Calculated properties

Q: What does RPBE//rev-vdW-DF2 give for the dissociation of adsorbed HCOOH into adsorbed HCOO and H on Ru(10-11)?
A: The activation energy (E_a) relative to the adsorbed reactant state is 0.07 eV and the transition-state energy relative to the gas-phase reactant is 0.07 eV.